First-principles data

Calculations on the (11-20) surface of Ge2SiC [R3m] (7.1 Å film) with LDA yield a surface formation energy of 1.13 J/m2.
With PBE, we obtain for the hexagonal WMo2C3(11-20) surface [P-6m2] (4.3 Å film) (remark: doubtful: it includes the strain energy of another functional's geometry) a surface formation energy of 3.64 J/m2.
With rigid-ion Morse (force field), we obtain for the (010) surface of GeSiO4 [Cmmm] (12.3 Å film) a surface formation energy of 1.85 J/m2.
With PBE+D3(BJ), we obtain for the (10-10) surface of wurtzite MgTe [P63mc] (16.0 Å film) (remark: doubtful: it includes the strain energy of another functional's geometry) a surface formation energy of 0.43 J/m2.
With SevenNet-0+D3(BJ) (machine-learned potential), we obtain for the (10-11) surface of ilmenite-type LiNbO3 [R-3] (13.0 Å film) a surface formation energy of 0.97 J/m2.
With PBEsol, we obtain for the orthorhombic Ba2PdO3(100) surface [Immm] (3.9 Å film) (remark: doubtful: it includes the strain energy of another functional's geometry) a surface formation energy of 0.78 J/m2.
Calculations on the B20 MnSi(001) surface (6.7 Å film) with SevenNet-0 (machine-learned potential) yield a surface formation energy of 1.84 J/m2.
With PBE, we obtain for the trigonal B2AsSb(11-20) surface [P3m1] (3.6 Å film) a surface formation energy of 0.79 J/m2.